DFT results

LiFeI4 [P2/m] by r2SCAN+rVV10 => density 4.916 g/cm³, mean distance to the nearest neighbour 2.785 Å, lattice constant a 7.080 Å, lattice constant b 4.037 Å, lattice constant c 7.104 Å, β of the conventional cell 108.4 °
Sr2SiH8 [C2/m] by r2SCAN => density 2.455 g/cm³, mean distance to the nearest neighbour 1.872 Å, lattice constant a 9.354 Å, lattice constant b 7.189 Å, lattice constant c 4.520 Å, β of the conventional cell 109.8 °
monoclinic Cu2Ni6Pb11Sn [Pm, monoclinic] by r2SCAN => density 11.12 g/cm³, mean distance to the nearest neighbour 2.668 Å, lattice constant a 7.629 Å, lattice constant b 4.376 Å, lattice constant c 13.12 Å, β of the conventional cell 101.1 °
tetragonal Al4AsInP4 [I-4, tetragonal] by r2SCAN => density 3.202 g/cm³, mean distance to the nearest neighbour 2.394 Å, lattice constant a 8.838 Å, lattice constant c 5.598 Å, mean distance from the In site to its 4 nearest neighbours 2.549 Å
Ni3Zn2PtCu9 [Cm] by PBEsol => density 10.22 g/cm³, mean distance to the nearest neighbour 2.497 Å, lattice constant a 4.404 Å, lattice constant b 7.646 Å, lattice constant c 10.45 Å, β of the conventional cell 97.58 °
tetragonal CoGaNiPt [P4/nmm, tetragonal] by PBEsol => density 12.87 g/cm³, mean distance to the nearest neighbour 2.505 Å, lattice constant a 3.817 Å, lattice constant c 6.774 Å, mean distance from the Co site to its 12 nearest neighbours 2.542 Å
trigonal Al6SSe3Te2 [P3m1, trigonal] by rev-vdW-DF2 => density 3.586 g/cm³, mean distance to the nearest neighbour 2.515 Å, lattice constant a 3.847 Å, lattice constant c 24.78 Å, mean distance from the Al site to its 4 nearest neighbours 2.537 Å
hexagonal C2PSiTa4 [P-6m2, hexagonal] by r2SCAN => density 12.27 g/cm³, mean distance to the nearest neighbour 2.312 Å, lattice constant a 3.275 Å, lattice constant c 11.75 Å, mean distance from the Ta site to its 3 nearest neighbours 2.220 Å